Calculations on the ruthenium vanadium chloride RuVCl<sub>6</sub> (space group P31m) with r2SCAN+U+rVV10 yield an electrons per atom (filled shells, Ru 4d) of 6.5, a band centre from the valence band top (filled shells, Ru 4d) of -2.99 eV, an electrons per atom (filled shells, V 3d) of 3.5, a band centre from the valence band top (filled shells, V 3d) of -2.39 eV, an electrons per atom (filled shells, Cl 3p) of 5.3 and a band centre from the valence band top (filled shells, Cl 3p) of -3.56 eV.